First-principles data

When orthorhombic K2PdS2 (Immm, no. 71) is calculated with PET-OMAD-S (machine-learned potential), the formation energy from the elements is -0.95 eV/atom.
When tetragonal Ba5Bi2O2 (P4/mmm, no. 123) is calculated with SCAN, the formation energy from the elements is -1.89 eV/atom.
We ran WC on Hf3Si3N8 (C2) (remark: doubtful: it includes the strain energy of another functional's geometry) and found that its formation energy from the elements is -1.24 eV/atom.
We ran SevenNet-0 (machine-learned potential) on rhombohedral Rb4TlH5 (R-3m, no. 166) and found that its formation energy from the elements is -0.05 eV/atom.
We ran r2SCAN on tetragonal La3YIn4 (P4/mmm, no. 123) and found that its formation energy from the elements is -0.65 eV/atom.
We ran rVV10 on triclinic C4H4Cl2 (P-1, no. 2) and found that its formation energy from the elements is -0.12 eV/atom.
We ran MS-PBEl on tetragonal LaNiNb2O7F (P4/mmm, no. 123) (remark: doubtful: it includes the strain energy of another functional's geometry) and found that its formation energy from the elements is -2.50 eV/atom.
When trigonal Y2Pt3PdAl2 (P3m1, no. 156) is calculated with r2SCAN, the formation energy from the elements is -1.22 eV/atom.
When tetragonal Ca3Hf2Se7 (I4/mmm, no. 139) is calculated with LDA (remark: doubtful: it includes the strain energy of another functional's geometry), the formation energy from the elements is -1.45 eV/atom.
We ran r2SCAN on CrBiTe2 (R-3m) and found that its formation energy from the elements is -0.25 eV/atom.
We ran SevenNet-l3i5 (machine-learned potential) on tetragonal AgCu2TiSe4 (I-42m, no. 121) and found that its formation energy from the elements is -0.45 eV/atom.
When rhombohedral MgTi2Pt4Zn (R-3m, no. 166) is calculated with PBEsol, the formation energy from the elements is -0.79 eV/atom.
We ran MS-B86bl on rhombohedral K2MnGeF6 (R-3, no. 148) (remark: doubtful: it includes the strain energy of another functional's geometry) and found that its formation energy from the elements is -2.35 eV/atom.
When cubic PuSn3 (Pm-3m, no. 221) is calculated with MACE-MPA-0 (machine-learned potential) (remark: not the ground state), the formation energy from the elements is -0.42 eV/atom.
We ran SCAN on monoclinic ZrTa2SnSe8 (P2/m, no. 10) (remark: doubtful: it includes the strain energy of another functional's geometry) and found that its formation energy from the elements is -0.86 eV/atom.
When tetragonal SrYFe2O5 (P4/mmm, no. 123) is calculated with OFR2 (remark: doubtful: it includes the strain energy of another functional's geometry), the formation energy from the elements is -2.31 eV/atom.
When tetragonal Bi4Sn3O12 (I4/mmm, no. 139) is calculated with r2SCAN+D3(BJ), the formation energy from the elements is -1.50 eV/atom.
When rhombohedral Cu3AgAl4O8 (R-3m, no. 166) is calculated with r2SCAN, the formation energy from the elements is -2.25 eV/atom.
We ran r2SCAN+D3(BJ)-ATM on cubic perovskite cesium magnesium fluoride (started as P4/mbm) and found that its formation energy from the elements is -3.49 eV/atom.
We ran SevenNet-l3i5+D3(BJ) (machine-learned potential) on monoclinic PbAl2O4 (lead aluminate) (P21/m, no. 11) and found that its formation energy from the elements is -2.49 eV/atom.
We ran PET-OMat-S (machine-learned potential) on trigonal Ru6PtNi2 (P-3m1, no. 164) and found that its formation energy from the elements is 0.12 eV/atom.
When orthorhombic Pd2In3Bi (Fmm2, no. 42) is calculated with r2SCAN, the formation energy from the elements is -0.36 eV/atom.
We ran r2SCAN on tetragonal FeCu2Ga3 (P4/mmm, no. 123) and found that its formation energy from the elements is 0.04 eV/atom.
We ran SevenNet-l3i5+D3(BJ) (machine-learned potential) on rhombohedral CaBiO3 (R-3, no. 148) and found that its formation energy from the elements is -1.92 eV/atom.